First-principles data

Mn$_{2}$Ag$_{3}$LiO$_{6}$ (C2/m, no. 12) / r2SCAN+U / magnitude of the Mn quadrupole coupling constant: 15.3 MHz / max. NQR freq. (Mn): 4.58 MHz
MnGe (P6$_{3}$/mmc, no. 194) / r2SCAN meta-GGA / magnitude of the Ge quadrupole coupling constant: 8.81 MHz / max. NQR freq. (Ge): 1.47 MHz
Na$_{2}$VSiO$_{7}$C (P2$_{1}$/m, no. 11) / r2SCAN+U / magnitude of the V quadrupole coupling constant: 9.39 MHz / max. NQR freq. (V): 1.94 MHz / V$_{zz}$(Si): -2.89 ×10²¹ V/m² / η$_{Q}$(Si): 0.53 / V$_{zz}$(C): 2.88 ×10²¹ V/m² / η$_{Q}$(C): 0.37
BaCs$_{2}$I$_{4}$ (C2/m, no. 12) / r2SCAN+rVV10 / magnitude of the Ba quadrupole coupling constant: 28.1 MHz / max. NQR freq. (Ba): 14.1 MHz
AlGaAu$_{6}$Ba$_{2}$ (C2/m, no. 12) / r2SCAN meta-GGA / magnitude of the Ga quadrupole coupling constant: 21.2 MHz / max. NQR freq. (Ga): 12.2 MHz / V$_{zz}$(Al): 2.08 ×10²¹ V/m² / η$_{Q}$(Al): 0.88 / magnitude of the Al quadrupole coupling constant: 7.37 MHz / max. NQR freq. (Al): 1.99 MHz
KRbGeSeS$_{2}$ (C2/m, no. 12) / r2SCAN+rVV10 / magnitude of the K quadrupole coupling constant: 1.45 MHz / max. NQR freq. (K): 0.723 MHz / V$_{zz}$(Ge): -8.75 ×10²¹ V/m² / η$_{Q}$(Ge): 0.78 / magnitude of the Ge quadrupole coupling constant: 41.4 MHz / max. NQR freq. (Ge): 6.56 MHz
AlScO$_{3}$ (R-3, no. 148) / r2SCAN meta-GGA / magnitude of the Al quadrupole coupling constant: 1.76 MHz / max. NQR freq. (Al): 0.528 MHz / V$_{zz}$(O): -2.73 ×10²¹ V/m² / η$_{Q}$(O): 0.85 / magnitude of the O quadrupole coupling constant: 1.69 MHz / max. NQR freq. (O): 0.458 MHz
TiCr$_{2}$Li$_{3}$O$_{6}$ (P-1, no. 2) / r2SCAN+U / magnitude of the Ti quadrupole coupling constant: 33.9 MHz / max. NQR freq. (Ti): 7.18 MHz